Calculated properties

InSbSSe2, neutral In vacancy in a sheet, 35-atom cell by r2SCAN (remark: doubtful: the cells may differ in a second way, such as a distortion that only some of them made, so their differences needn't come from the stated change) => z_max − z_min of the atomic positions 6.900 angstrom, average outward relaxation of the first-neighbor shell around the defect 0.046 angstrom, maximum atomic displacement in the host lattice 1.822 angstrom
Cu2ZrS3, neutral S vacancy (next to 2 Cu and 2 Zr) in a sheet, 36-atom cell by r2SCAN => z_max − z_min of the atomic positions 3.325 angstrom, average outward relaxation of the first-neighbor shell around the defect -0.023 angstrom, maximum atomic displacement in the host lattice 0.428 angstrom
SrS3, (100) slab, thickness ~13 Å, O replacing the outermost S atoms by PBEsol (remark: doubtful: the cells may differ in a second way, such as a distortion that only some of them made, so their differences needn't come from the stated change) => z_max − z_min of the atomic positions 11.61 angstrom
CoCl3, neutral Cl vacancy in a sheet, 32-atom cell by PBEsol => z_max − z_min of the atomic positions 2.691 angstrom, average outward relaxation of the first-neighbor shell around the defect 0.191 angstrom, maximum atomic displacement in the host lattice 0.234 angstrom